First-principles data

Formula & Space group & Method & Result \\
\hline
Ta2Sn & I4/mmm & r²SCAN & worst-axis resistivity scaling figure of merit ρ$_0$ × λ 18.4 ×10⁻¹⁶ Ω m² \\
LaNi$_2$Sn$_2$ & P4/nmm, tetragonal & r²SCAN & worst-axis resistivity scaling figure of merit ρ$_0$ × λ 18.7 ×10⁻¹⁶ Ω m² \\
Zr$_2$Ti$_3$Co$_2$ & C2/m, monoclinic & r²SCAN & worst-axis resistivity scaling figure of merit ρ$_0$ × λ 18.8 ×10⁻¹⁶ Ω m² \\
V2WSi2 & P4/mbm & r²SCAN & worst-axis resistivity scaling figure of merit ρ$_0$ × λ 18.7 ×10⁻¹⁶ Ω m² \\
Sc$_2$Pd$_3$Cu$_3$ & Pmmm, orthorhombic & r²SCAN & worst-axis resistivity scaling figure of merit ρ$_0$ × λ 23.0 ×10⁻¹⁶ Ω m² \\
NiV$_2$Se$_4$S$_2$ & C2/m, monoclinic & r2SCAN+rVV10 & worst-axis resistivity scaling figure of merit ρ$_0$ × λ 295 ×10⁻¹⁶ Ω m² \\
PtAgAu & C2/m, monoclinic & r²SCAN & worst-axis resistivity scaling figure of merit ρ$_0$ × λ 13.5 ×10⁻¹⁶ Ω m² \\
Hf$_2$SbTe$_2$ & R$\bar{3}$m, rhombohedral & r2SCAN+rVV10 & worst-axis resistivity scaling figure of merit ρ$_0$ × λ 131 ×10⁻¹⁶ Ω m² \\
La$_2$Pt$_4$Ge$_3$Bi & P$\bar{4}$m2, tetragonal & r²SCAN & worst-axis resistivity scaling figure of merit ρ$_0$ × λ 21.0 ×10⁻¹⁶ Ω m² \\
SrLa2As3 & P-3m1 & r2SCAN+rVV10 & worst-axis resistivity scaling figure of merit ρ$_0$ × λ 30.2 ×10⁻¹⁶ Ω m² \\
Ni$_7$GeSb$_2$ & I4/mmm, tetragonal & r²SCAN & worst-axis resistivity scaling figure of merit ρ$_0$ × λ 22.7 ×10⁻¹⁶ Ω m² \\
Mo$_4$Mn$_2$Zn$_3$C$_3$ & C2/c, monoclinic & r²SCAN & worst-axis resistivity scaling figure of merit ρ$_0$ × λ 40.2 ×10⁻¹⁶ Ω m²; transport spin polarization -32 % \\
LaCu$_2$GeN & Cmcm, orthorhombic & r²SCAN & worst-axis resistivity scaling figure of merit ρ$_0$ × λ 20.5 ×10⁻¹⁶ Ω m² \\
ordered Mg$_{0.5}$Zn$_{2.5}$Au & Immm, orthorhombic & r²SCAN & worst-axis resistivity scaling figure of merit ρ$_0$ × λ 11.8 ×10⁻¹⁶ Ω m² \\
YMnB & P4/nmm, tetragonal & r2SCAN+rVV10 & worst-axis resistivity scaling figure of merit ρ$_0$ × λ 20.3 ×10⁻¹⁶ Ω m²; transport spin polarization 23 % \\
Pt$_7$Ge$_2$B$_2$ & Cmmm, orthorhombic & r²SCAN & worst-axis resistivity scaling figure of merit ρ$_0$ × λ 22.3 ×10⁻¹⁶ Ω m² \\